First-principles data

Calculations on an In atom (bonded to 6 O; 3.84 Å from the defect) at interstitial H (charge +1; as a hydroxyl; nearest metals Zn at 2.3 Å, In at 2.6 Å, In at 2.7 Å, In at 2.7 Å and In at 2.8 Å) in amorphous In-Zn mixed oxide with a molar In-to-Zn ratio of 2:1 with DFT-r2SCAN (remark: not checked against measurements; a learned potential made the glass; the structure isn't a minimum in HSE06; without the cell's charged background, about 0.2 eV higher per unit of positive charge; with the core hole its sign may differ) yield an initial-state ΔBE(In 1s) vs. the In mean in the defect-free film of 0.25 eV and an In 1s binding energy shift in the initial-state approximation, relative to the same atom without the defect of 0.06 eV.